First-principles data

| formula | symmetry | case | theory | remark | result | observed |
|---|---|---|---|---|---|---|
| monoclinic Sc3Pt4Zn2 | C2/m | - | vdW-DF | - | density of states within about 0.2 eV of the Fermi level 0.485 states/eV per atom | - |
| B2 MnPd | Pm-3m | +1.2% biaxial strain in the (001) plane | DFT-PBEsol | not the ground state | density of states within about 0.2 eV of the Fermi level 0.524 states/eV per atom; mean Fermi velocity 5.199 10⁵ m/s; spin polarisation near the Fermi level -51.77 %; largest spin moment on one atom 3.877 μB; magnetocrystalline anisotropy (positive for an easy axis) 0.048 meV/atom; magnetocrystalline anisotropy per volume (positive for an easy axis) 0.531 MJ/m³ | unstrained MnPd (P4/mmm): ordered moment 4.4 μB (for Mn, neutron diffraction) |
| hexagonal Rh4Co5Ni | P-6m2 | - | MS-B86bl | - | density of states within about 0.2 eV of the Fermi level 1.107 states/eV per atom; spin polarisation near the Fermi level -12.41 %; largest spin moment on one atom 1.952 μB | - |
| FeCoNi3 | R3m | at 8 GPa | DFT-PBEsol | - | density of states within about 0.2 eV of the Fermi level 1.028 states/eV per atom; spin polarisation near the Fermi level -60.44 %; largest spin moment on one atom 2.312 μB | - |
| hexagonal Au2Pb3 | P63/mmc | +1% biaxial strain parallel to (0001) | DFT-PBEsol | - | density of states within about 0.2 eV of the Fermi level 0.503 states/eV per atom; energy relative to the unstrained cell 0.197 meV/atom; mean in-plane stress, positive in tension 0.282 GPa | - |
| tetragonal IrCoAl2 | P4/mmm | - | r²SCAN+SOC | - | density of states within about 0.2 eV of the Fermi level 0.209 states/eV per atom; largest spin moment on one atom 0.621 μB; largest orbital moment on one atom, in size 0.019 μB | - |
| tetragonal Co3NiCu2 | P4mm | - | PBEsol+SOC | - | density of states within about 0.2 eV of the Fermi level 1.025 states/eV per atom; largest spin moment on one atom 1.659 μB; largest orbital moment on one atom, in size 0.087 μB | - |
| trigonal Hf3S5Te | P3m1 | +4.5% shear deformation between [11-20] and [0001] | DFT (LDA) | - | density of states within about 0.2 eV of the Fermi level 0.200 states/eV per atom | - |